Calculations on the band of the Ge-B stretch of BH2 bonded to two Ge (mixed with the skeletal bend at GeH bonded to B, Ge and two Si; the higher in wavenumber of 2 such; one mode per cell) at the reacting site after the step BH3(g) + H* → BH2* + H2(g) (at a surface Ge atom next to Ge) on H-covered Si(001)-2×1 (2.4 nm² cell) with DFT (PBEsol) (remark: not checked against measurements; the product may have lower forms; rough, from few k-points) yield an infrared band strength per cell, summed over the two in-plane axes of 25 km/mol.
With harmonic transition-state theory on r2SCAN+rVV10//rev-vdW-DF2, we obtain for the reaction cyclo[CH(SiH)CHCHCHCH]* → cyclo[CH(Si)CHCHCHCH]* + H* on Ni/Si-terminated NiSi(010) (axes b < a < c) (remark: the same calculation in rev-vdW-DF2 missed its lab check on barriers; a lower minimum than the products' lies just after the saddle) a log10 of the reverse rate constant in s⁻¹ at 300 °C, per site at unit coverages of 11.5.
Calculations on an O-for-N substitution ($\mathrm{O_{N}}$) in β-N$_{4}$Si$_{3}$ (P6$_{3}$/m) (Wyckoff position 2c, coordinated by 3 Si at an average distance of 1.73 Å) with DFT (r2SCAN) yield a QTAIM charge of the O atom with the defect in the +1 charge state of -1.73 e and a QTAIM charge of the O atom with the defect in the -1 charge state of -1.69 e.
With ωB97M-V//PBE0-D3(BJ), we obtain for the gas-phase reaction [CaBr2]2 → 2 CaBr2 (remark: not checked against measurements) a heat of dissociation at 298 K of 205.5 kJ/mol, a Gibbs free energy of reaction at 298 K and 1 bar of 158 kJ/mol, a Gibbs free energy of reaction at 500 K and 1 bar of 126 kJ/mol and a Gibbs free energy of reaction at 700 K and 1 bar of 94 kJ/mol.
Calculations on the gas-phase reaction MoF6 + Si(CH3)(OSiH3)3 → Mo(CH3)F5 + SiF(OSiH3)3 (second reactant: a molecular model of a methyl; surface modeled: a low-k organosilicate) with transition-state theory with Eckart tunneling on ωB97M-V//ωB97X-D3(BJ) (remark: not checked against measurements) yield a common logarithm of the limiting high-pressure reaction probability per collision at 100 °C of -33.9, a common logarithm of the limiting high-pressure reaction probability per collision at 200 °C of -28.2, a common logarithm of the limiting high-pressure reaction probability per collision at 300 °C of -24.4 and a common logarithm of the limiting high-pressure reaction probability per collision at 400 °C of -21.8.
With DFT (r2SCAN), we obtain for a Zn atom (neighbours O at 1.88, 1.89 and 1.94 Å; nearest metal Zn at 2.84 Å; 2.19 Å from the defect) at an O vacancy (charge +2; the missing O was bonded to 2 In and 2 Zn; nearest metals Zn at 2.2 Å, In at 2.4 Å, In at 2.4 Å, Ga at 3.0 Å and Zn at 3.5 Å) in InGaZnO$_{4}$ with an amorphous structure (remark: such values missed their lab check; a learned potential made the glass; includes a lasting rearrangement of the glass) a ⁶⁷Zn NMR quadrupolar coupling parameter C_Q of 50.9 MHz and an asymmetry parameter η of the electric field gradient tensor of 0.06.
Calculations on an inhibitor layer of ethanol (bound by EtOH + OH* → C2H5O* + H2O) on amorphous SiO$_{2}$ with 4.1 OH/nm² (supercell area of 1.45 nm²) with ωB97M-V//r2SCAN+rVV10 (remark: r2SCAN+rVV10 missed its lab check on layers' densities and losses; one patch of a glass that a learned potential made; the slab has a lower form; this layer may not form) yield a coverage-dependent reaction energy per added molecule (0 to 0.7 molecules per nm²) of -0.24 eV, a coverage-dependent reaction energy per added molecule (0.7 to 1.4 molecules per nm²) of -0.21 eV, a coverage-dependent reaction energy per added molecule (1.4 to 2.1 molecules per nm²) of -0.15 eV, a coverage-dependent reaction energy per added molecule (2.1 to 2.8 molecules per nm²) of -0.14 eV, a coverage-dependent reaction energy per added molecule (2.8 to 3.4 molecules per nm²) of -0.05 eV and a coverage-dependent reaction energy per added molecule (3.4 to 4.1 molecules per nm²) of 0.33 eV.
With PBEsol on HSE06 geometries, we obtain for an O vacancy defect complexed with a C-for-O substitution ($\mathrm{v_{O}}$–$\mathrm{C_{O}}$) in alpha-Al$_{2}$O$_{3}$ (charge -1, spin 1/2, about C1 symmetry, nucleus: Al with 5 O at 1.85 to 1.99 Å, 3.27 Å from the atom with the most spin) an e²qQ/h of ²⁷Al of 5.85 MHz and a net spin within the atom's Voronoi cell of 0.175 electrons.
Calculations on a H interstitial defect complexed with a F interstitial defect ($\mathrm{H_{i}}$–$\mathrm{F_{i}}$) in monoclinic O$_{2}$Zr (P2$_{1}$/c) (charge -1, spin 1/2, about C1 symmetry, nucleus: Zr with 7 O at 2.05 to 2.28 Å, 5.74 Å from the atom with the most spin) with hybrid DFT (HSE06) (remark: hardly checked against measurements for such a metal; this charge is never the stable one; much of the isotropic part may be the PAW potential's error; the isotropic part is numerically unsure by about 3 MHz; the orbital term is left out, and may be large; the isotropic part lacks core polarization) yield a ⁹¹Zr principal hyperfine coupling constant of smallest magnitude of -5.25 MHz, a ⁹¹Zr hyperfine interaction tensor eigenvalue of second-largest magnitude of -6.03 MHz and a largest-magnitude principal value of the ⁹¹Zr hyperfine tensor of -6.33 MHz.
With r2SCAN+rVV10, we obtain for the band of the Hf-Cl stretch of Cl bonded to Hf (one mode per cell) at the reacting site after the step HfCl4 → HfCl3* + Cl* on adsorbate-free ($\bar{1}$11) face of monoclinic-phase HfO$_{2}$ (simulation cell of 1.3 nm²) (remark: the product may have lower forms) an average bond length for the stretching mode of 2.311 Å and an interatomic force constant along the bond axis, from the Cartesian Hessian of 16.0 eV/Å².
Calculations on $\mathrm{F_{i}}$ diffusion in cubic NZr (path: the lowest for long-range travel) with DFT (r2SCAN) (remark: not checked against measurements) yield a lowest principal value of the migration dipole tensor, P$_{saddle}$ − ⟨P$_{ground}$⟩ with the ground state averaged over its orientations (positive when it dilates the lattice) of -15.2 eV, a ΔP$_{2}$ (ΔP$_{1}$ ≤ ΔP$_{2}$ ≤ ΔP$_{3}$), principal values of the saddle-point elastic dipole minus the orientation-averaged ground-state dipole, positive = expansive of 14.2 eV and a ΔP$_{max}$, largest principal elastic dipole of the transition state after subtracting the orientation-averaged ground-state dipole (positive for dilatation of the crystal) of 20.8 eV.
Calculations on the reaction B-O + NH3 → B-NH2 + H-O of one molecule with one B-O bond in B- and P-doped silica glass with B:P:Si = 3:2:14 (simulated as Si$_{28}$B$_{6}$P$_{4}$O$_{75}$) (at one 1.36 Å bond selected for low product energy, attacked B coordinated by 3 O, leaving O by 1 B and 1 Si, B–O–Si angle 149°) with rev-vdW-DF2 on r2SCAN+rVV10 geometries (remark: the same calculation in r2SCAN+rVV10 missed its lab check on reaction energies; the glass is a bond-switching model; other bonds change too) yield an overall reaction energy from the free gas molecule and guest-free glass to the product (negative if downhill) of -0.68 eV.